DFT results

B3LYP-D4/C-PCM run on intermediate in the aqueous oxidation of the Si-Si bond of SiH2(NH2)-SiH3 (a cluster model of silicon-rich nitride) by peracetic acid, 3 further explicit waters, etchant at 1 mol/L, multistep oxidation; at this point: adduct finished: length of the Si–Si bond to the leaving group = 2.353 angstrom, Si–O bond distance (new bond) = 1.842 angstrom, angle between the newly formed bond and the leaving-group bond = 97 degrees
B3LYP-D4/C-PCM run on the first transition state in the aqueous oxidation of the Si-Si bond of Si(SiH3)2F-SiH3 (a cluster model of silicon) by H2SO5, 3 further explicit waters, etchant at 1 mol/L, its parts already together, multistep oxidation; at this point: Si-O forms and H transfer (remark: the vibrations don't confirm a saddle) finished: length of the Si–Si bond to the leaving group = 2.363 angstrom, magnitude of the imaginary wavenumber = 21 1/cm, Si···O distance for the bond being formed = 1.883 angstrom, ∠(incoming group···central atom–leaving group) = 84 degrees